Task: estimate the r²SCAN result for Al4BaO7(31-1) (C2/c).
Answer: surface formation energy 1.23 J m⁻²